Simulation summary

| compound | symmetry | case | functional | remark | result |
|---|---|---|---|---|---|
| ZnSiS3 | R3m, No. 160 | - | optB88-vdW | - | ΔE_f -0.62 eV/atom |
| TiPtSi(010) slab | Pnma, No. 62 | 3.8 Å slab | r2SCAN | doubtful: it includes the strain energy of another functional's geometry | surface formation energy 2.25 J/m^2 |
| Cs2HF(11-20) slab | R-3m, No. 166 | 8.6 Å slab | HSE06@PBE | - | theoretical energy gap 3.12 eV |
| Ni3Al4(110) slab | C2/m, No. 12 | 3.6 Å slab | rev-vdW-DF2 | - | electron work function 4.48 eV |